Simulation summary

Ac1 Ca1 Ni4 (F-43m) / DFT-r2SCAN / E$_{form}$: -0.12 eV atom⁻¹
Al1 Ca1 In1 Te4 (P4/nbm) / r2SCAN+rVV10 / E$_{form}$: -0.88 eV atom⁻¹
Al4 Ir3 Rh1 (I4/mmm) / DFT-r2SCAN / E$_{form}$: -1.07 eV atom⁻¹
neodymium oxide chloride (NdOCl) (P4/nmm) / DFT-r2SCAN / E$_{form}$: -3.40 eV atom⁻¹ [observed: formation enthalpy = -241.7 kcal/mol (298 K)]
Po2 Pt1 (P-3m1) / r2SCAN+rVV10 / E$_{form}$: -0.28 eV atom⁻¹
Ga1 H2 K1 (Pnma) / DFT-r2SCAN / E$_{form}$: -0.31 eV atom⁻¹
Hf1 N4 Ti1 Zn2 (Pmn2$_1$) / HSE06+D3 / E$_{form}$: -1.04 eV atom⁻¹
Ni2PtBe2 (P4/nmm), no spin / DFT-PBE / E$_{form}$: -0.42 eV atom⁻¹